Crystal & Symmetry & Case & Theory & Remark & Formation energy [eV] \\
\hline
TiSnS3Se & P3m1 & neutral Ti vacancy, 24-atom cell, from the pure elements & vdW-DF-cx & doubtful: it includes the strain energy of another functional's geometry & 7.09 \\
ScAlN$_2$ & R$\bar{3}$m, no. 166 & point defect v$_{\mathrm{Sc}}^{0}$, 28-atom cell, μ$_i$ = μ$_i$(pure element) & RPBE & doubtful: it includes the strain energy of another functional's geometry & 8.15 \\
Mg$_2$SnGeO$_6$ & R3, no. 146 & point defect v$_{\mathrm{Sn}}^{0}$, 40-atom cell, μ$_i$ = μ$_i$(pure element) & PET-OMat-S (machine-learned potential) & - & 9.33 \\
Li2NbBiO6 & R3 & neutral Bi vacancy, 40-atom cell, from the pure elements & PBEsol & - & 8.60 \\
SiGe & Cm & neutral Ge vacancy (site 3 of 4), under -2% of biaxial strain in the (11-20) plane ({110} on the underlying cubic axes), 32-atom cell, Ge-rich & PBEsol & doubtful & 1.82 \\
2H graphite (C) & - & point defect H$_{\mathrm{i}}^{0}$, 36-atom cell, μ$_i$ = μ$_i$(pure element) & LDA & doubtful: it includes the strain energy of another functional's geometry & 1.24 \\
Si$_2$GeC & P1, no. 1 & point defect C$_{\mathrm{Si}}^{0}$ (site 4 of 6), 36-atom cell, μ$_i$ = μ$_i$(pure element) & PBE+D3(BJ) & doubtful: it includes the strain energy of another functional's geometry & 3.01 \\
SrMg$_2$N$_2$ & P$\bar{3}$m1, no. 164 & point defect v$_{\mathrm{N}}^{0}$, 30-atom cell, μ$_i$ = μ$_i$(pure element) & PBE & - & 3.53 \\